DFT (PBEsol) gives Mo₂Ta [Cmcm] a longitudinal acoustic velocity (polycrystalline average) of 5.593 km/s, a S-wave velocity of the polycrystalline material of 2.915 km/s and an elastic Debye temperature θD of 385.3 K.